When a defect pair of a scandium dopant on a silicon site and the carbon self-interstitial in 4H-SiC (4H polytype, charge -2, spin 1/2, on the quasi-cubic site of Si, about Cs symmetry, nucleus: C with 1 C at 1.39 Å, 2 Si at 1.73 to 1.86 Å and 1 Sc at 2.11 Å, part of the defect and with the most spin, mean of 2 alike) is calculated with r2SCAN on HSE06 geometries (remark: in a test radical the isotropic part was over 25% off the all-electron value), the isotropic ¹³C hyperfine coupling a is 26.7 MHz and the axial ¹³C hyperfine coupling b (A∥ = a + 2b) is 25.0 MHz.
We ran HISS on substitutional Mo on the Al site near the interface of amorphous Al<sub>2</sub>O<sub>3</sub> on monolayer MoS<sub>2</sub> (2.0 Å into the amorphous Al2O3 from interface 1, at a site bonded to 4 O, Fermi level at the VBM of monolayer MoS2, against bcc Mo and fcc Al) (remark: one site in one model; includes a wider rearrangement of the stack; the defect moves or rebonds away from this site; not converged with the cell's size; an unsure charge correction; a hybrid's energy for a metal is a doubtful reference; not checked against measurements) and found that its formation energy (charge +3) is 0.10 eV.
We ran harmonic transition-state theory on r2SCAN+rVV10//rev-vdW-DF2 on the reaction Ru(C2H5)Cp(CO)2* → RuCp(CO)2* + C2H5* on Ru(10-15) precovered with 8.9 CO per nm² (1.69 nm² cell) (remark: the same calculation in rev-vdW-DF2 missed its lab check on clean surfaces' barriers; the barrier may be far too high, as the path may not begin at the reactant's lowest pose; any barrier to entering the layer is left out; may be too fast, as any rise to the separated fragments isn't counted) and found that its log10 of the reaction probability per collision from the gas (300 °C, if the layer doesn't block it) is 0.0.
We ran r2SCAN on HSE06 geometries on a niobium dopant on an aluminum site in α-Al<sub>2</sub>O<sub>3</sub> (charge -1, spin 3/2, about C3 symmetry, nucleus: Al with 6 O at 1.79 to 2.01 Å, 3.24 Å from the atom with the most spin, mean of 3 alike) (remark: the isotropic part lacks core polarization) and found that its isotropic ²⁷Al hyperfine coupling a is 4.71 MHz and its axial ²⁷Al hyperfine coupling b (A∥ = a + 2b) is 0.49 MHz.
We ran r2SCAN meta-GGA on a defect pair of a substitutional nitrogen atom and a monovacancy in C in Fd-3m (overall spin moment 2 μB when the defect charge is -1, 1 μB when it is -2) (remark: such energies were too low in their lab check) and found that its vertical photoionization energy (electron release from charge -2) is 0.14 eV and its vertical emission energy if radiative (hole capture at charge -2) is 4.21 eV.
When a C atom (in CH3; bonded to 3 H, and to Si of the surface) of reacted AlMe2Cl (split into CH3AlCl (on Ge and Si) and CH3 (on Si)) on p(2×2) asymmetric-dimer phase of clean Si<sub>0.5</sub>Ge<sub>0.5</sub>(100) (coverage = 0.82/nm2) is calculated with r2SCAN ΔSCF on r2SCAN+rVV10 geometries (remark: its lab check passed, but had no case like this; one random arrangement of the alloy; other products may be lower), the core-level C 1s binding energy (from the vacuum level of the adsorbate-free surface, calibrated to one measured line) is 288.84 eV.
We ran PBEsol on HSE06 geometries on a defect pair of a lutetium dopant on a hafnium site and a sulfur dopant on an oxygen site in monoclinic HfO<sub>2</sub> (charge 0, spin 1/2, on the O site with 3 Hf at a mean 2.08 Å, about C1 symmetry, nucleus: Hf with 6 O at 2.07 to 2.19 Å and 1 S at 2.46 Å, 2.46 Å from the atom with the most spin) (remark: this charge is never the stable one; the isotropic part lacks core polarization) and found that its isotropic ¹⁷⁷Hf hyperfine coupling a is -10.6 MHz and its axial ¹⁷⁷Hf hyperfine coupling b (A∥ = a + 2b) is -0.50 MHz.
When the reactant complex of the gas-phase protolysis Pt(CH3O)(MeCp)(CH3)2 + CH3OH → Pt(CH3O)2(MeCp)(CH3) + CH4 (singlet spin state) is calculated with ωB97M-V//ωB97X-D3(BJ) (remark: not checked against measurements), the enthalpy at 298 K relative to the separated reactants is -48.3 kJ/mol.